[transition-state theory on HSE06-D3(BJ)//r²SCAN+rVV10] amorphous SiO2 surface with an OH density of 4.1 nm⁻², tricarbonyl(2,3-dimethylbutadiene)ruthenium adsorbed on a full inhibitor layer of (dimethylamino)trimethylsilane (bound by SiMe3(NMe2) + H* → SiC3H9* + C2H7N; 2.8 per nm²), slab cell with a surface area of 1.45 nm² (remark: not checked against measurements; one patch of a glass that a learned potential made; the slab has a lower form; with estimated vibrations): log10 of the molecular desorption rate constant in s⁻¹ at 150 °C = 12.5
[transition-state theory on HSE06-D3(BJ)//r²SCAN+rVV10] amorphous Si3N4 with 4.3×10¹⁴ cm⁻² NH2 and 4.3×10¹⁴ cm⁻² NH, MoO2Cl2 adsorbed on a full inhibitor layer of butyltrihydroxysilane (bound by Si(nBu)(OH)3 + NH2* → SiC4H11O3* + NH3; 3.4 per nm²), slab cell with a surface area of 1.16 nm² (remark: not checked against measurements; one patch of a glass that a learned potential made; the slab has a lower form; with estimated vibrations): log10 of the molecular desorption rate constant in s⁻¹ at 250 °C = 12.5
[transition-state theory on rev-vdW-DF2//r²SCAN+rVV10] amorphous HfO2 surface with an OH density of 6.7 nm⁻², (cyclopentadienyl)tris(dimethylamido)hafnium adsorbed on a full inhibitor layer of methanesulfonic acid (bound by MeSO3H + OH* → CH3SO3* + H2O; 4.2 per nm²), less one molecule per cell,, slab cell with a surface area of 1.19 nm² (remark: not checked against measurements; one patch of a glass that a learned potential made; the reference layer relaxed to a lower form; with estimated vibrations): log10 of the molecular desorption rate constant in s⁻¹ at 150 °C = 11.6
[transition-state theory on rev-vdW-DF2//r²SCAN+rVV10] bare W(110), tetrakis(dimethylamido)hafnium adsorbed on a full inhibitor layer of HCOOH (bound by HCOOH → CHO2* + ½ H2; 7.4 per nm²), less one molecule per cell,, 1.48 nm² cell (remark: not checked against measurements; a better pose may have been missed; with estimated vibrations): log10 of the molecular desorption rate constant in s⁻¹ at 150 °C = 11.6